Calculated properties

1. Lu2Fe3Si5 (space group Ibam): revPBE V/N 15 Å³ per atom
2. HgZn3S2Se2 (space group P3m1): PBE+D4 stiffness matrix element C13 41.64 GPa, stiffness matrix element C33 116.8 GPa, stiffness matrix element C44 20.40 GPa, Voigt-Reuss-Hill Poisson ratio ν_VRH 0.334, aggregate compressional wave velocity VP 4.101 km/s, polycrystalline shear wave velocity 2.049 km/s
3. Al5Sb4As (space group R3m): SevenNet-l3i5 (machine-learned potential) formation energy -0.2 eV per atom
4. Ti2Hf2VN5 (space group I4mm): RPBE electronic DOS in a window of about ±0.2 eV centered on the Fermi energy 0.494 states/eV per atom, spin polarization near the Fermi level 14.04 %, maximum local spin moment 0.589 Bohr magnetons